When an isolated pair of neutral Cs and W atoms (lowest electronic state found) is calculated with scalar-relativistic r2SCAN, the E(HOMO) at a distance of 2.6 Å is -3.09 eV and the E(HOMO) at a distance of 2.8 Å is -3.01 eV. We ran r2SCAN on HSE06 geometries on a vacant oxygen site (Va<sub>O</sub>) in θ-Al<sub>2</sub>O<sub>3</sub> (No. 12) (charge -1, spin 1/2, on the O site with 3 Al at a mean 1.79 Å, about Cs symmetry, nucleus: O with 3 Al at 1.75 to 1.90 Å, 1.9 Å from the atom with the most spin, mean of 2 alike) and found that its ¹⁷O quadrupole coupling constant is 2.56 MHz and its net spin within the atom's Voronoi cell is 0.029 electrons. When the gas-phase dissociative ionization e⁻ + IrBr(CO)2 → IrBr(CO) + CO⁺ + 2 e⁻ is calculated with ωB97M-V//ωB97X-D3(BJ) (remark: not checked against measurements; includes a large, rough spin-orbit shift), the thermodynamic energy threshold E<sub>thr</sub> at 0 K is 16.45 eV. We ran PBEsol on the band of the bend of GeH bonded to three Ge (the higher in wavenumber of 2 such; one mode per cell) at the reacting site after the step GeH3* → GeH* + H2(g) (at two bonded surface atoms (Ge-GeH3 and Ge-H)) on otherwise H-covered Ge(110) (1.4 nm² cell) (remark: the product may have lower forms) and found that its ω<sub>harm</sub> is 571 cm^-1.